Computed values

formula & symmetry & system & theory & result & experimental value \\
\hline
α-CsPbBr$_3$ & - & +2% biaxial strain in the (111) plane & PET-OMat-S (machine-learned potential) & energy relative to the unstrained cell 1.967 meV/atom; mean in-plane stress, positive in tension 0.368 GPa & - \\
Pb4C3Ge & P-4m2 & at 6 GPa & PBEsol & density of states within about 0.2 eV of the Fermi level 0.153 states/eV per atom & - \\
Ga$_5$InN$_4$As$_2$ & P3m1, #156 & - & HSE06 & calculated band gap 0.00 eV & - \\
perovskite KMgF$_3$ & Pm-3m, #221 & - & PET-OMat-S (machine-learned potential) & longitudinal speed of sound in a polycrystal 6.426 km/s; transverse speed of sound in a polycrystal 3.775 km/s; elastic Debye temperature 525.6 K & longitudinal speed of sound 6.669 km/s (cubic perovskite, 293 K, Hill average of single-crystal elastic constants, ultrasonic pulse), transverse speed of sound 3.934 km/s (perovskite, single crystal, 293 K, Hill average of single-crystal constants, ultrasonic pulse), Debye temperature 557 K (cubic perovskite, 298 K, from elastic constants, from room-temperature elastic constants, Hill average, ultrasonic pulse) \\